Calculated properties

compound & space group & system & theory & remark & formation energy [eV] \\
\hline
WMoS3Se & Cm & neutral Se vacancy, 36-atom cell, from the pure elements & r2SCAN+rVV10 & doubtful: it includes the strain energy of another functional's geometry & 2.57 \\